Task: estimate the DD-PBE0 on r2SCAN+rVV10 geometries result for perovskite BaTiO3 ((111) film at 0% biaxial strain, space group Cm) (remark: not checked against measurements; functionals give different space groups).
Answer: calculated band gap E$_{g}$ 3.84 eV

Q: What does PBEsol give for tetragonal (P42/nmc) Hf$_{0.5}$Zr$_{0.5}$O$_{2}$ co-doped with Y on 6.25% and Ga on 6.25% of the cation sites, with compensating vacancies on 3.12% of the O sites (stress-free, one quasi-random Hf14Zr14Y2Ga2O62 cell) (remark: not checked against measurements)?
A: The calculated band gap E$_{g}$ (counting any defect levels) is 4.02 eV.

Q: What does HSE06 on r2SCAN+rVV10 geometries give for a bilayer of α-In2Se3 (fourfold side down) on α-In2Se3 (fourfold side up) in AcBbA BaAcB stacking (sites lettered from the bottom, anions in capitals) (remark: not checked against measurements)?
A: The calculated band gap E$_{g}$ is 1.29 eV.

Task: estimate the HSE06 on r2SCAN+rVV10 geometries result for H-WSTe on MoSe$_{2}$ (bilayer, AbA CaC, S-W-Te bottom to top) (sites lettered from the bottom, anions in capitals, strained to a common lattice) (remark: not checked against measurements).
Answer: calculated band gap E$_{g}$ 1.11 eV

Q: What does r2SCAN+rVV10 give for wurtzite ZnO with 50% Mg on the cation sublattice ((0001) film at -1% biaxial strain, one quasi-random Zn24Mg24O48 cell) (remark: the same calculation in HSE06 missed its lab check)?
A: The calculated band gap E$_{g}$ (counting any defect levels) is 2.44 eV.

Task: estimate the HSE06 on r2SCAN+rVV10 geometries result for rock salt AlN with Yb on 16.7% of the cation sites (stress-free, one quasi-random Al40Yb8N48 cell) (remark: this method missed its lab check; 4f levels left out).
Answer: calculated band gap E$_{g}$ (counting any defect levels) 3.34 eV

Q: What does HSE06 on r2SCAN+rVV10 geometries give for magnesium and tin co-doped AlN, rocksalt phase, at 4.17% and 4.17% of the cation sites, respectively (stress-free, one quasi-random Al44Mg2Sn2N48 cell) (remark: this method missed its lab check)?
A: The calculated band gap E$_{g}$ (counting any defect levels) is 4.99 eV.

Q: What does r2SCAN+rVV10 give for a 180° domain wall on the (010) plane of Pca2_1 Hf$_{0.5}$Zr$_{0.5}$O$_{2}$ (with the tetragonal pattern reversed and the polar layers in register, which is locally Pbca, cations ordered in planes that alternate along c, at -2% biaxial strain across the polar axis) (remark: not checked against measurements)?
A: The calculated band gap E$_{g}$ (of a single domain, on the supercell's k-mesh) is 4.52 eV, the calculated band gap E$_{g}$ (with the walls, on the supercell's k-mesh) is 4.50 eV, the E$_{VBM}$ − E$_{VBM}$(single domain) is -0.01 eV and the CBO relative to a single domain is -0.03 eV.

Q: What does r2SCAN+rVV10 give for wurtzite AlN doped with Y (8.33% of all cation sites), with the dopants filling adjacent c-planes in sequence (stress-free, Al44Y4N48 cell) (remark: the same calculation in HSE06 missed its lab check)?
A: The calculated band gap E$_{g}$ (counting any defect levels) is 3.79 eV.

Q: What does PBEsol give for Te:HfO$_{2}$ in the non-polar Pbcn phase, 3.12% Te on cation sites (stress-free, one quasi-random Hf31TeO64 cell) (remark: not checked against measurements)?
A: The calculated band gap E$_{g}$ (counting any defect levels) is 3.50 eV.

Task: estimate the r2SCAN+rVV10 result for planar-constrained hexagonal h-Al$_{0.75}$Sc$_{0.25}$N with 16.7% of the cations replaced by Ga (clamped to the wurtzite phase's (0001) plane at +1% biaxial strain, one quasi-random Al28Sc12Ga8N48 cell) (remark: the same calculation in HSE06 missed its lab check).
Answer: calculated band gap E$_{g}$ (counting any defect levels) 2.20 eV

Q: What does HSE06 give for wurtzite Ga$_{0.75}$Sc$_{0.25}$N with 16.7% Y on the cation sublattice (stress-free, one quasi-random Ga28Sc12Y8N48 cell) (remark: this method missed its lab check)?
A: The calculated band gap E$_{g}$ (counting any defect levels) is 3.37 eV.

Q: What does DD-PBE0 on r2SCAN+rVV10 geometries give for TiO$_{2}$:Ge (rutile, 1 Ge_Ti in 16 f.u.) (stress-free, space group Fmmm) (remark: not checked against measurements)?
A: The calculated band gap E$_{g}$ is 2.97 eV.

Task: estimate the HSE06 on r2SCAN+rVV10 geometries result for Hf$_{0.5}$Zr$_{0.5}$O$_{2}$ (polar orthorhombic Pca2₁) doped with Sc on 6.25% of the cation sublattice and charge-balanced by vacancies on 1.56% of O sites ((111) film at +2% biaxial strain, one quasi-random Hf15Zr15Sc2O63 cell) (remark: not checked against measurements).
Answer: calculated band gap E$_{g}$ (counting any defect levels) 5.06 eV

Q: What does LDA give for zinc blende ZnO with Sr on 25% of the cation sites (stress-free, one quasi-random Zn36Sr12O48 cell) (remark: the same calculation in HSE06 missed its lab check)?
A: The calculated band gap E$_{g}$ (counting any defect levels) is 1.30 eV.

Q: What does r2SCAN+rVV10 give for polar orthorhombic (Pca21) ZrO$_{2}$ with Ce on 6.25% of the cation sites ((001) film at -3% biaxial strain, one quasi-random Zr30Ce2O64 cell) (remark: not checked against measurements)?
A: The calculated band gap E$_{g}$ (counting any defect levels) is 2.51 eV.

Q: What does HSE06 on r2SCAN+rVV10 geometries give for rutile TiO2 ((100) film at -0.5% biaxial strain, space group Pnnm) (remark: not checked against measurements)?
A: The calculated band gap E$_{g}$ is 3.42 eV.

Task: estimate the HSE06 on r2SCAN+rVV10 geometries result for Hf$_{0.5}$Zr$_{0.5}$O$_{2}$ (polar orthorhombic Pca2₁) doped with Y on 6.25% of the cation sublattice and charge-balanced by vacancies on 1.56% of O sites ((001) film at +1% biaxial strain, one quasi-random Hf15Zr15Y2O63 cell, uniform polarization reversal through the tetragonal structure) (remark: the tetragonal structure is no minimum here, so the path may pass by others).
Answer: calculated band gap E$_{g}$ (at the transition state) 5.24 eV

Q: What does DD-PBE0 on r2SCAN+rVV10 geometries give for rutile TiO$_{2}$ codoped with 1 In_Ti and 1 F_O per 8 f.u. (lowest arrangement found, stress-free, space group Cm) (remark: not checked against measurements)?
A: The calculated band gap E$_{g}$ is 3.46 eV.

Task: estimate the LDA result for monoclinic (P21/c) HfO$_{2}$ where La and Ce occupy 12.5% and 6.25% of the cation sites and compensating vacancies occupy 3.12% of the O sites (stress-free, one quasi-random Hf26La4Ce2O62 cell) (remark: not checked against measurements).
Answer: calculated band gap E$_{g}$ (counting any defect levels) 1.86 eV

Q: What does HSE06 on r2SCAN+rVV10 geometries give for wurtzite AlN with 33.3% Sc on the cation sublattice ((0001) film at -1% biaxial strain, one quasi-random Al32Sc16N48 cell, lowest unconstrained path found for polarization reversal in 48 formula units)?
A: The calculated band gap E$_{g}$ (at the transition state) is 4.37 eV.

Q: What does HSE06 on r2SCAN+rVV10 geometries give for planar-constrained hexagonal h-AlN with 8.33% of the cations replaced by Er (stress-free, one quasi-random Al44Er4N48 cell) (remark: this method missed its lab check; 4f levels left out)?
A: The calculated band gap E$_{g}$ (counting any defect levels) is 4.13 eV.

Task: estimate the HSE06 on r2SCAN+rVV10 geometries result for wurtzite Al$_{0.75}$Sc$_{0.25}$N:Zn (6.25% of cation sites) with compensating N vacancies (2.08% of N sites) (stress-free, one quasi-random Al33Sc12Zn3N47 cell, lowest unconstrained path found for polarization reversal in 48 formula units).
Answer: calculated band gap E$_{g}$ (at the transition state) 2.35 eV

Task: estimate the r2SCAN+rVV10 result for the 180° DW on (31$\bar{4}$0) in wurtzite-type AlN (an IDB* with a kink every 3½ cells, whose step moves those kinks) (remark: not checked against measurements; small changes of the gap are unreliable).
Answer: calculated band gap E$_{g}$ (of a single domain, on the supercell's k-mesh) 4.89 eV, calculated band gap E$_{g}$ (with the walls, on the supercell's k-mesh) 4.77 eV, E$_{VBM}$ − E$_{VBM}$(single domain) 0.10 eV and CBO relative to a single domain -0.03 eV